DFT results

With DFT-r2SCAN, we obtain for a substitutional Cu impurity at the Ge site (Cu(Ge)) in tetragonal GeS2 (germanium(IV) sulfide) [I-42d] (substituted fraction x = 1/10) a net spin moment of the cell of 0.999 μB and a largest spin moment on one atom of 0.130 μB.